Computed values

Q: What does r²SCAN give for an O atom (bonded to 3 In; 3.46 Å from the defect) at interstitial H (charge +1; as a hydroxyl; nearest metals Zn at 2.2 Å, Zn at 2.4 Å, In at 2.5 Å, Ga at 2.7 Å and Ga at 2.8 Å) in InGaZnO4 in the amorphous phase (remark: not checked against measurements; a learned potential made the glass; without the cell's charged background, about 0.2 eV higher per unit of positive charge; with the core hole its sign may differ)?
A: The O 1s binding energy shift without final-state effects, relative to the O average in the defect-free film is -0.29 eV and the initial-state oxygen 1s core-electron binding energy minus that of the same atom without the defect is -0.18 eV.

Task: estimate the r²SCAN result for an O atom (bonded to 1 In and 2 Ga; 3.40 Å from the defect) at interstitial H (charge -1; as H on metal; nearest metals In at 1.9 Å, In at 2.0 Å, In at 2.8 Å, In at 3.1 Å and In at 3.4 Å) in a-InGaZnO (In:Ga:Zn = 2:2:1) (remark: not checked against measurements; a learned potential made the glass; usually not the lowest form at this charge; without the cell's charged background, about 0.2 eV higher per unit of positive charge; with the core hole its sign may differ).
Answer: O 1s binding energy shift without final-state effects, relative to the O average in the defect-free film -0.39 eV and initial-state oxygen 1s core-electron binding energy minus that of the same atom without the defect -0.10 eV

Task: estimate the r²SCAN result for an O atom (bonded to 3 In; 3.09 Å from the defect) at interstitial H (charge -1; as a hydroxyl; nearest metals In at 2.5 Å, In at 2.6 Å, In at 2.8 Å, In at 2.8 Å and Zn at 3.4 Å) in a-InGaZnO (In:Ga:Zn = 10:1:1) (remark: not checked against measurements; a learned potential made the glass; it may ionize in a larger cell; metals trap two of the electrons, and in HSE06 such forms are almost never as stable as charge +1; without the cell's charged background, about 0.2 eV higher per unit of positive charge; with the core hole its sign may differ).
Answer: O 1s binding energy shift without final-state effects, relative to the O average in the defect-free film 0.24 eV and initial-state oxygen 1s core-electron binding energy minus that of the same atom without the defect 0.23 eV

Q: What does r²SCAN give for an O atom (bonded to 1 Ga and 3 Zn; 3.01 Å from the defect) at an O vacancy (charge 0; the missing O was bonded to 2 Ga and 1 Zn; nearest metals Ga at 1.6 Å, Ga at 1.6 Å, Zn at 2.9 Å, Zn at 3.4 Å and Zn at 3.4 Å) in amorphous Ga-Zn-O with Ga:Zn = 1:2 (remark: not checked against measurements; a learned potential made the glass; includes a lasting rearrangement of the glass; with the core hole its sign may differ)?
A: The O 1s binding energy shift without final-state effects, relative to the O average in the defect-free film is 0.54 eV and the initial-state oxygen 1s core-electron binding energy minus that of the same atom without the defect is -0.37 eV.